Q: What does DFT-HSE06 give for delafossite YCuO₂(101̄0) surface (R3̄m, no. 166) (6.1 Å thick)?
A: The electron affinity χ is 4.6 eV.

Task: estimate the DFT-HSE06 result for Pb₆S₅Te(110) surface (P2/m, no. 10) (11.0 Å thick).
Answer: electron affinity χ 3.8 eV

Q: What does DFT-HSE06 give for the (11-20) surface of LiSrP (P-6m2) (8.5 Å film)?
A: The electron affinity χ is 2.2 eV.

Task: estimate the DFT-HSE06 result for a Br-for-Se substitution (next to 1 Mo and 2 Re) in a sheet of TaMoReSe₆ (1-in-18 replacement) (remark: doubtful).
Answer: electron affinity χ 3.9 eV

Q: What does rSCAN give for the (11-20) surface of ZnAl4As4Se (R3m) (8.0 Å film)?
A: The electron affinity χ is 4.1 eV.

Task: estimate the r2SCAN+D3(BJ) result for a nanosheet of Sc₂BiSbTe₆ (Pm, no. 6) (1 layer thick) (remark: doubtful).
Answer: electron affinity χ 4.7 eV

Task: estimate the DFT-r2SCAN result for Na₂US₃(010) surface (C2/m, no. 12) (5.9 Å thick) (remark: doubtful).
Answer: electron affinity χ 2.8 eV

Q: What does r2SCAN+D3(BJ) give for a nanosheet of VTe₂ (R3m, no. 160) (4-layer) (remark: doubtful)?
A: The electron affinity χ is 5.0 eV.

Q: What does DFT-HSE06 give for Lu₂ZrO₅(001) surface (Cmcm, no. 63) (16.1 Å thick)?
A: The electron affinity χ is 1.0 eV.

Task: estimate the rSCAN result for a nanosheet of GaS₂ (P1̄, no. 2) (3-layer).
Answer: electron affinity χ 3.9 eV

Q: What does rVV10 give for a sheet of Ca2CdI6 (P-31m) (2 layers)?
A: The electron affinity χ is 4.2 eV.

Task: estimate the DFT-r2SCAN result for a neutral Sn-site vacancy (next to 4 S and 2 Se) in a sheet of SnSSe (calculated in a cell of 24 atoms).
Answer: electron affinity χ 5.3 eV